Simulation summary

| compound | case | theory | remark | d_TS(Co-N), breaking bond [Å] | rigid-slab imaginary frequency at the first-order saddle point, given as a positive number [cm⁻¹] | Bader charge on the adsorbate in the transition state (net) [e] | zero-point energy contribution to the forward activation barrier [eV] |
|---|---|---|---|---|---|---|---|
| reaction Co(tmeda)Cl2* → CoCl2* + tmeda* on Si-terminated CoSi2(111) precovered with 5.4 CH3 per nm² | 1.49 nm² cell, tmeda: tetramethylethylenediamine | rev-vdW-DF2 | the surface itself rearranges; DFT didn't follow the whole path | 3.16 | 35 | -0.67 | 0.01 |